Computed values

1. ordered Hf0.5Zr0.5O2 (space group Pc), silicon on the hafnium site next to lanthanum on the zirconium site (Si_Hf–La_Zr), polar orthorhombic phase, Hf and Zr in alternate (001) planes, charge 0, spin 1/2, about C1 symmetry, nucleus: Hf with 7 O at 1.99 to 2.25 Å, 1.99 Å from the atom with the most spin: DD-PBE0 on HSE06 geometries (remark: a lower, rearranged state exists; the isotropic part lacks core polarization) ¹⁷⁷Hf isotropic hyperfine parameter a_iso -22.2 MHz, ¹⁷⁷Hf dipolar HFC A_dip (A∥ = A_iso + 2A_dip) -0.64 MHz